{"formula": "bare Cu(111)", "case": "hydridodimethylaluminium adsorbed on a full inhibitor layer of butanethiol (bound by BuSH → C4H9S* + ½ H2; 6.1 per nm²), 1.48 nm² cell", "xc": "optB88-vdW//r2SCAN+rVV10", "remark": "not checked against measurements", "energy change on adsorption of the intact molecule (negative if bound) [eV]": -0.43}
{"formula": "clean (100)-oriented TiN surface", "case": "tricarbonyl(1,3-cyclohexadiene)ruthenium adsorbed on a full inhibitor layer of ethanol (bound by EtOH → C2H5O* + ½ H2; 6.7 per nm²), 1.78 nm² cell", "xc": "r2SCAN+rVV10", "remark": "not checked against measurements; its electronic state is in doubt", "energy change on adsorption of the intact molecule (negative if bound) [eV]": -0.48}
{"formula": "amorphous SiO2 surface with an OH density of 4.1 nm⁻²", "case": "tris(methylcyclopentadienyl)yttrium adsorbed on a full inhibitor layer of (dimethylamino)trimethylsilane (bound by SiMe3(NMe2) + H* → SiC3H9* + C2H7N; 2.8 per nm²), 1.45 nm² cell", "xc": "optB88-vdW//r2SCAN+rVV10", "remark": "not checked against measurements; one patch of a glass that a learned potential made; the slab has a lower form", "energy change on adsorption of the intact molecule (negative if bound) [eV]": -1.04}
{"formula": "clean (0001) surface of cobalt", "case": "MoO2Cl2 adsorbed on a full inhibitor layer of trimethoxy(propyl)silane (bound by Si(nPr)(OMe)3 → SiC6H15O3* + ½ H2; 1.4 per nm²), less one molecule per cell,, 1.47 nm² cell", "xc": "rev-vdW-DF2//r2SCAN+rVV10", "remark": "not checked against measurements", "energy change on adsorption of the intact molecule (negative if bound) [eV]": -2.34}
{"formula": "clean (0001) surface of ruthenium", "case": "bis(ethylcyclopentadienyl)ruthenium adsorbed on a full inhibitor layer of (3-aminopropyl)triethoxysilane (bound by APTES → SiC9H22NO3* + ½ H2; 1.3 per nm²), less one molecule per cell,, 1.57 nm² cell", "xc": "rev-vdW-DF2//r2SCAN+rVV10", "remark": "not checked against measurements", "energy change on adsorption of the intact molecule (negative if bound) [eV]": -1.41}
{"formula": "bare W(110)", "case": "MoCl5 adsorbed on a full inhibitor layer of phenylphosphonic acid (bound by PhPO3H2 → PC6H6O3* + ½ H2; 2.0 per nm²), less one molecule per cell,, 1.48 nm² cell", "xc": "rev-vdW-DF2//r2SCAN+rVV10", "remark": "not checked against measurements", "energy change on adsorption of the intact molecule (negative if bound) [eV]": -6.13}
{"formula": "amorphous MoO3 with 4.1 OH/nm² (model of the native oxide on Mo)", "case": "tricarbonyl(trimethylenemethane)ruthenium adsorbed on a full inhibitor layer of butanethiol (bound by BuSH + OH* → C4H9S* + H2O; 4.1 per nm²), less one molecule per cell,, 1.46 nm² cell", "xc": "r2SCAN+rVV10", "remark": "not checked against measurements; one patch of a glass that a learned potential made", "energy change on adsorption of the intact molecule (negative if bound) [eV]": -0.77}
{"formula": "amorphous HfO2 with 6.7 OH per nm²", "case": "(cyclopentadienyl)tris(dimethylamido)hafnium adsorbed on a full inhibitor layer of trimethoxy(phenyl)silane (bound by SiPh(OMe)3 + H* → SiC8H11O2* + CH4O; 2.5 per nm²), less one molecule per cell,, 1.19 nm² cell", "xc": "HSE06-D3(BJ)//r2SCAN+rVV10", "remark": "not checked against measurements; one patch of a glass that a learned potential made; the reference layer relaxed to a lower form", "energy change on adsorption of the intact molecule (negative if bound) [eV]": -1.15}
{"formula": "molybdenum (110) surface with an ordered (2×1) oxygen adlayer in three-fold hollows at half-monolayer coverage", "case": "bis(ethylcyclopentadienyl)ruthenium adsorbed on a full inhibitor layer of (dimethylamino)trimethylsilane (bound by SiMe3(NMe2) → SiC3H9* + C2H6N*; 1.1 per nm²), less one molecule per cell,, 1.82 nm² cell", "xc": "rev-vdW-DF2//r2SCAN+rVV10", "remark": "not checked against measurements", "energy change on adsorption of the intact molecule (negative if bound) [eV]": -0.98}
{"formula": "hydroxylated monoclinic ZrO2(-111), with 4.5 bridging OH per nm²", "case": "HfCl4 adsorbed on a full inhibitor layer of acetic acid (bound by AcOH + OH* → C2H3O2* + H2O; 4.5 per nm²), less one molecule per cell,, 1.33 nm² cell", "xc": "rev-vdW-DF2//r2SCAN+rVV10", "remark": "not checked against measurements", "energy change on adsorption of the intact molecule (negative if bound) [eV]": -1.85}
{"formula": "bare a-Al2O3", "case": "(1-ethyl-1,4-cyclohexadiene)(ethylbenzene)ruthenium adsorbed, 1.11 nm² cell", "xc": "ωB97M-V//r2SCAN+rVV10", "remark": "not checked against measurements; crowded by its periodic images; includes a rearrangement of the surface; one patch of a glass that a learned potential made", "energy change on adsorption of the intact molecule (negative if bound) [eV]": -2.10}
{"formula": "a-TiO2 (4.1 OH nm⁻²) with adsorbed Mo(C6H6) formed from Mo(C6H6)2 by release of C6H6", "case": "H2 adsorbed, 1.46 nm² cell", "xc": "HSE06-D3(BJ)//r2SCAN+rVV10", "remark": "not checked against measurements; one patch of a glass that a learned potential made; the precursor's own reaction is doubtful", "energy change on adsorption of the intact molecule (negative if bound) [eV]": -0.29}
{"formula": "2×1 reconstruction of Si(100) with one NH2 and one H coadsorbed on each dimer and NH2 at the same end of every dimer in a row", "case": "HfCl4 adsorbed on a full inhibitor layer of butanethiol (bound by BuSH + NH2* → C4H9S* + NH3; 3.4 per nm²), 1.18 nm² cell", "xc": "rev-vdW-DF2//r2SCAN+rVV10", "remark": "not checked against measurements", "energy change on adsorption of the intact molecule (negative if bound) [eV]": -0.75}